[r2SCAN on HSE06 geometries] wurtzite gallium nitride (space group No. 186), Al–Mn complex (Al_Ga–Mn_Ga), charge 0, spin 2, about Cs symmetry, nucleus: Ga with 4 N at 1.94 to 1.95 Å, 3.2 Å from the atom with the most spin, mean of 2 alike (remark: the sign means little, as η is near 1): ⁶⁹Ga nuclear quadrupole coupling eQV_zz/h = -3.10 MHz